Simulation summary

ordered Al2Se1.5S1.5 (space group Cm) by r2SCAN+D3(BJ) → lowest zone-centre optic mode frequency (negative when imaginary) 55.42 cm-1
Mg5Se2Te3 (space group I-4m2) by DFT-PBEsol → lowest zone-centre optic mode frequency (negative when imaginary) 37.79 cm-1, one-third of the trace of the high-frequency dielectric tensor 5.362, n_avg (long-wavelength limit, mean over directions) 2.316, linear birefringence (e-ray index minus o-ray index) 0.004
Ga3TeSe2 (space group Cm) by PET-OMAD-S+D3(BJ) (machine-learned potential) → lowest zone-centre optic mode frequency (negative when imaginary) 44.26 cm-1
V2AlC MAX phase, -2% uniaxial strain along [11-20] by DFT-HSE06 → lowest zone-centre optic mode frequency (negative when imaginary) 114.6 cm-1